vacancy-ordered double perovskite Rb2HfBr6 in Fm-3m, gap: HSE06, wavelength: 589, thickness: 500; r²SCAN+rVV10 with independent particles and HSE06's gap, where absorption reaches 1 per μm; photon energy at which the absorption coefficient reaches 1 μm⁻¹: 4.41 eV
Nb2AsTe2 in P-3m1; r²SCAN+D4; density: 7.28 g/cc; decomposition energy ΔE_d (compound minus competing phases): 24 meV/atom; total DOS at the Fermi energy: 0.66 per eV per atom